When hexagonal CaLaPd$_{4}$In$_{2}$ in P$\bar{6}$m2 is calculated with r²SCAN, the modulus of rigidity is 29.8 GPa, the tensile modulus is 79.2 GPa, the Poisson's ratio (μ) is 0.33, the ρ$_{calc}$ is 8.10 g cm⁻³, the inverse volume compressibility is 74.8 GPa and the A^U is 0.21.
When Sr2LaWN4 in Pmn21 is calculated with r²SCAN, the average Bader volume per Sr atom is 19.6 Å3, the average Bader volume per La atom is 28.9 Å3, the average Bader volume per W atom is 13.1 Å3 and the average Bader volume per N atom is 18.8 Å3.
We ran r²SCAN on the 99Ru Mössbauer spectrum of LiRuO4 in Cmcm and found that its Ru IS vs. Ru metal is 0.75 mm/s, its eQV_zz(Ru) is 0.09 mm/s, its electric field gradient (EFG) V$_{zz}$ at ruthenium nuclei is 1.15 ×10²¹ V/m² and its asymmetry parameter η of the Ru EFG tensor is 1.
When Au14ZnIn in P4/mmm is calculated with r²SCAN, the Re(ε) at 633 nm is -13 and the absorptive part ε$_{2}$ of the complex permittivity for 633 nm light is 3.3.
When HfSnS3 in P21/m is calculated with r2SCAN+rVV10, the hole DOS effective mass is 0.64 m_e, the effective density of states at the valence band edge at 300 K is 1.3e+19 cm^-3 and the energy separation ΔE to the next valence band is 0.68 eV.
We ran r2SCAN+rVV10 on trigonal KNaPaBr$_{6}$ in P$\bar{3}$1c and found that its formation energy is -1.8 eV per atom.
We ran r²SCAN on monoclinic CrFe$_{2}$Pt$_{8}$ in C2/m and found that its resistivity–mean free path product along the worst axis is 18.5 ×10⁻¹⁶ Ω m² and its current spin polarization is 14 %.
We ran r²SCAN on NiRhTe6 in R-3 and found that its volume per atom is 25 Å3/atom.
When orthorhombic NaCuZrTeSe$_{2}$ in Cmcm is calculated with r²SCAN, the volume per atom is 24 Å3/atom.
When monoclinic La$_{2}$PdRhO$_{6}$ in C2/m is calculated with r²SCAN, the DOS effective mass m$_{d}$* of the conduction band is 6.8 m_e, the conduction band effective density of states N$_{c}$ at 300 K is 4.5e+20 cm^-3, the CB1–CB2 separation within the CBM spin channel is 0.88 eV, the m$_{h}$* is 3.3 m_e, the hole DOS effective mass is 5.9 m_e and the effective density of states at the valence band edge at 300 K is 3.6e+20 cm^-3.
We ran r²SCAN on monoclinic LaFeGa in C2/m and found that its average net Bader charge per La atom is 1.24 e, its average net Bader charge per Fe atom is -0.49 e and its average net Bader charge per Ga atom is -0.75 e.
We ran r²SCAN on Sr2MgCuZn2 in Ibam and found that its wavelength of the reflectance dip is 560 nm and its reflectance at the dip minimum is 63 %.
When hexagonal Sr$_{5}$Ga$_{5}$Sn in P$\bar{6}$m2 is calculated with r²SCAN, the elastic constant C$_{11}$ is 68.1 GPa, the elastic constant C$_{12}$ is 25.6 GPa, the elastic constant C$_{13}$ is 22.8 GPa, the elastic constant C$_{33}$ is 77.6 GPa and the elastic constant C$_{44}$ is 25.0 GPa.
When monoclinic Sr$_{2}$PtSi$_{2}$ in C2/m is calculated with r²SCAN, the reflectance at 450 nm is 37 %, the reflectance at 550 nm is 42 %, the reflectance at 633 nm is 37 % and the reflectance at 650 nm is 37 %.
When tetragonal CoNi$_{6}$Zn in P4/mmm is calculated with r²SCAN, the average Bader volume per Co atom is 10.3 Å3, the average Bader volume per Ni atom is 10.9 Å3 and the average Bader volume per Zn atom is 10.5 Å3.
We ran r2SCAN+U on Cu2NiSnO4 in P2/m and found that its elastic constant C$_{11}$ is 201 GPa, its elastic constant C$_{12}$ is 73.4 GPa, its elastic constant C$_{13}$ is 106 GPa, its elastic constant C$_{22}$ is 217 GPa, its elastic constant C$_{23}$ is 110 GPa and its elastic constant C$_{33}$ is 421 GPa.
We ran r²SCAN on orthorhombic Sc$_{4}$ZrAl in Cmmm and found that its volume per atom is 23 Å3/atom.
We ran r2SCAN+U+rVV10 on PbMnI4 in C2/m and found that its m$_{e}$* is 0.58 m_e.
We ran r²SCAN on orthorhombic Mg$_{2}$Ge in Pnma and found that its DOS at E$_{F}$ is 0.11 per eV per atom.
We ran r²SCAN on triclinic Co$_{4}$Ni$_{7}$Pt in P$\bar{1}$ (remark: metallic, and in good metals electrons carry most of the heat) and found that its ratio of bulk to shear moduli (K/G) is 2.12, its longitudinal wave velocity is 5.87 km/s, its sound velocity v$_{T}$ (shear mode) is 3.16 km/s, its mean sound velocity v$_{m}$ is 3.52 km/s, its characteristic Debye temperature Θ is 471 K and its minimum phonon thermal conductivity is 1.4 W/(m K).
We ran r²SCAN on trigonal SrV$_{2}$O$_{6}$ in P$\bar{3}$1m and found that its elastic constant C$_{11}$ is 230 GPa, its elastic constant C$_{12}$ is 141 GPa, its elastic constant C$_{13}$ is 59.3 GPa, its elastic constant C$_{33}$ is 117 GPa, its elastic constant C$_{44}$ is 35.3 GPa and its elastic constant C$_{15}$ is 29.2 GPa.
When hexagonal BaVS$_{3}$ is calculated with r²SCAN, the number of 5p electrons per barium atom in filled states is 6.0, the barium 5p band centre (filled states only, Fermi level at zero) is -12.93 eV, the number of 3d electrons per vanadium atom in filled states is 3.7, the vanadium 3d band centre (filled states only, Fermi level at zero) is -2.57 eV, the number of 3p electrons per sulfur atom in filled states is 4.9 and the sulfur 3p band centre (filled states only, Fermi level at zero) is -2.74 eV.
We ran r²SCAN on Mo2Fe3Ni in P63/mmc and found that its magnetic moment per atom is 0.0 Bohr magnetons per atom.
When hexagonal DyPdSb in P6$_{3}$mc is calculated with r²SCAN, the elastic constant C$_{11}$ is 165 GPa, the elastic constant C$_{12}$ is 96.2 GPa, the elastic constant C$_{13}$ is 53.0 GPa, the elastic constant C$_{33}$ is 133 GPa and the elastic constant C$_{44}$ is 55.5 GPa.
When Sc3CoRu2Ga3 in P-62m is calculated with r²SCAN, the C$_{abs}$/V of a small sphere in water (400–700 nm) is 15 μm²/μm³ and the C$_{abs}$/V of a small sphere in water (700–1350 nm) is 5.2 μm²/μm³.
We ran r2SCAN+rVV10 on tetragonal Cs$_{4}$TlI$_{5}$ in I4 and found that its nearest-neighbour Tl–I distance is 3.46 Å and its nearest-neighbour Cs–I distance is 3.75 Å.
When monoclinic C$_{5}$H$_{6}$CoO$_{4}$ in P2/c is calculated with r2SCAN+rVV10, the elastic constant C$_{46}$ is 3.7 GPa.
We ran r²SCAN on tetragonal Co$_{2}$MnGe in P4/mmm and found that its number of 3d electrons per cobalt atom in filled states is 7.9, its cobalt 3d band centre (filled states only, Fermi level at zero) is -1.96 eV, its number of 3d electrons per manganese atom in filled states is 5.8, its manganese 3d band centre (filled states only, Fermi level at zero) is -2.37 eV, its number of 4s electrons per germanium atom in filled states is 1.4 and its germanium 4s band centre (filled states only, Fermi level at zero) is -9.80 eV.
When rhombohedral VMnRu$_{4}$Si$_{2}$ in R$\bar{3}$m is calculated with r²SCAN, the Re(ε) at 633 nm is 23 and the absorptive part ε$_{2}$ of the complex permittivity for 633 nm light is 29.
When monoclinic Pd$_{4}$Pt$_{3}$Cu$_{2}$ in C2/m is calculated with r²SCAN, the average net Bader charge per Pd atom is 0.01 e, the average net Bader charge per Pt atom is -0.24 e and the average net Bader charge per Cu atom is 0.34 e.
When orthorhombic Sc$_{7}$GaS$_{5}$ in Cmcm is calculated with r²SCAN, the elastic constant C$_{11}$ is 159 GPa, the elastic constant C$_{12}$ is 78.0 GPa, the elastic constant C$_{13}$ is 54.0 GPa, the elastic constant C$_{22}$ is 147 GPa, the elastic constant C$_{23}$ is 67.5 GPa and the elastic constant C$_{33}$ is 173 GPa.
When orthorhombic SrB$_{2}$Se$_{6}$ in Cmce is calculated with r2SCAN+rVV10, the elastic constant C$_{11}$ is 48.1 GPa, the elastic constant C$_{12}$ is 37.4 GPa, the elastic constant C$_{13}$ is 22.9 GPa, the elastic constant C$_{22}$ is 63.7 GPa, the elastic constant C$_{23}$ is 11.5 GPa and the elastic constant C$_{33}$ is 33.2 GPa.